Computed values

r2SCAN run on interstitially incorporated La in amorphous ZrSiO4, q = +3 e, averaged over the simulation cells (remark: not checked against measurements; a learned potential made the glass) finished: barrier to migrate 10 Å from its lowest site = 3.22 eV
DD-PBE0 on r²SCAN geometries run on interstitially incorporated Ag in amorphous Al3O3N, q = +1 e, averaged over the simulation cells (remark: not checked against measurements; a learned potential made the glass; a lower path may be missing) finished: barrier to migrate 10 Å from its lowest site = 2.47 eV
HSE06 on r²SCAN geometries run on interstitially incorporated W in amorphous Ga2O3, q = +5 e, averaged over the simulation cells (remark: not checked against measurements; a learned potential made the glass; charge or spin leaves the guest in some cells; a saddle is unconfirmed; a lower path may be missing; an electronic state is unsure) finished: barrier to migrate 10 Å from its lowest site = 7.90 eV
PBEsol on r²SCAN geometries run on interstitially incorporated Ir in amorphous ZnSnO3, q = +3 e, averaged over the simulation cells (remark: not checked against measurements; a learned potential made the glass; an electronic state is unsure; a saddle is unconfirmed) finished: barrier to migrate 10 Å from its lowest site = 3.63 eV
r²SCAN+rVV10 on r²SCAN geometries run on interstitially incorporated Au in amorphous InGaZnO4, q = +1 e, averaged over the simulation cells (remark: not checked against measurements; a learned potential made the glass) finished: barrier to migrate 10 Å from its lowest site = 2.52 eV
r2SCAN run on interstitially incorporated La in amorphous HfSiO4, q = +3 e, averaged over the simulation cells (remark: not checked against measurements; a learned potential made the glass; a lower path may be missing; the glass settles at the lowest site, which raises the barrier) finished: barrier to migrate 10 Å from its lowest site = 3.29 eV
r2SCAN run on interstitial molybdenum impurity in amorphous hydrogenated carbon (a-C:H, 36% H), q = 0 e, averaged over the simulation cells (remark: not checked against measurements; the glass is a bond-switching model; an electronic state is unsure; may be too low, as a lower state was found) finished: barrier to migrate 10 Å from its lowest site = 3.87 eV
r²SCAN+rVV10 on r²SCAN geometries run on interstitially incorporated Y in amorphous HfO2, q = +3 e, averaged over the simulation cells (remark: not checked against measurements; a learned potential made the glass; a lower path may be missing; the glass settles at the lowest site, which raises the barrier) finished: barrier to migrate 10 Å from its lowest site = 5.15 eV
r²SCAN+rVV10 on r²SCAN geometries run on extra Rh atom in OSG (SiCOH) with a CH3:Si ratio of 1:3, q = +1 e, averaged over the simulation cells (remark: not checked against measurements; the glass is a bond-switching model) finished: barrier to migrate 10 Å from its lowest site = 0.80 eV
r2SCAN run on interstitially incorporated Zn in amorphous La2O3, q = +2 e, averaged over the simulation cells (remark: not checked against measurements; a learned potential made the glass) finished: barrier to migrate 10 Å from its lowest site = 2.12 eV
r²SCAN+rVV10 on r²SCAN geometries run on interstitial Zr in a-SiCN:H with 39 at.% H, q = 0 e, averaged over the simulation cells (remark: not checked against measurements; the glass is a bond-switching model; a lower path may be missing) finished: barrier to migrate 10 Å from its lowest site = 5.35 eV
PBEsol on r²SCAN geometries run on interstitially incorporated Nb in amorphous InGaZnO4, q = +5 e, averaged over the simulation cells (remark: not checked against measurements; a learned potential made the glass; a saddle is unconfirmed; a lower path may be missing) finished: barrier to migrate 10 Å from its lowest site = 4.60 eV